First-principles data

cubic Cu [Fm-3m], Bi solute atom at the (111) surface, unreconstructed, with the A step (close-packed, with a square microfacet), on the vicinal (557) surface with terraces 12.4 Å wide, one Bi per 7.6 Å of step, with Bi attached to the step as an adatom / GGA-PBEsol / height relative to the unrelaxed step edge 0.22 Å / in-plane offset Δx from the unrelaxed step edge in the step-down direction 2.25 Å / shortest bismuth-copper distance 2.69 Å
hexagonal Ru [P6_3/mmc], atomic I adsorbate on the (0001)-oriented surface, unreconstructed, with the B step (close-packed, with a triangular microfacet), on the vicinal (01-19) surface with terraces 10.5 Å wide on average, between A and B steps in turn, one I per 8.1 Å of step, with I at the step, in an fcc hollow, bonded to 2 Ru of the step's edge and 1 Ru of the terrace / GGA-PBEsol / height relative to the unrelaxed step edge 2.08 Å / in-plane offset Δx from the unrelaxed step edge in the step-down direction -0.74 Å / shortest iodine-ruthenium distance 2.69 Å